Task: estimate the PBE result for the Ba-Bi compound Ba2Bi (I4/mmm).
Answer: formation energy from the elements -0.80 eV/atom

Task: estimate the r2SCAN result for Li3OCl (Pm-3m).
Answer: formation energy from the elements -1.99 eV/atom

Task: estimate the PBE result for the Th-Rh-In compound Th2Rh2In (P4/mbm).
Answer: formation energy from the elements -0.86 eV/atom

Task: estimate the r2SCAN+U result for strontium cobalt niobium oxide (Sr4CoNbO8) (Cmmm).
Answer: formation energy from the elements -2.90 eV/atom

Task: estimate the r2SCAN result for osmium boride (Os2B3) (P63/mmc).
Answer: formation energy from the elements -0.27 eV/atom

Task: estimate the r2SCAN+rVV10 result for CsCd (R-3m).
Answer: formation energy from the elements -0.03 eV/atom

Task: estimate the r2SCAN result for the Er-Sc-Ni compound Er2ScNi2 (R-3).
Answer: formation energy from the elements -0.38 eV/atom

Q: What does r2SCAN give for K2ZnP2O6 (P-421m)?
A: The formation energy from the elements is -2.22 eV/atom.